Simulation summary

Task: estimate the DFT-r2SCAN result for tetragonal WSi2 [I4/mmm] (partner: TiN(001)).
Answer: work of adhesion to the (001) face of TiN calculated with the r²SCAN meta-GGA 2.87 J/m²